Computed values

crystal  symmetry  system  theory  minimum distance between the two nickel atoms [Å]
W4NiIr5Co6  Cmc21  far configuration  r2SCAN  5.292
Mg5NiRh5P  C2/m  two solute atoms near each other  r2SCAN  2.577
Ta2Fe7NiRh2  Pm  far configuration  PBEsol  4.652
Sc2Co7NiAl2  Cmm2  close pair  r2SCAN  2.403
Fe8NiGa3  P-1  intermediate pair  r2SCAN  3.301
Hf6NiPd5Ga6  P-6  two solute atoms near each other  r2SCAN  2.962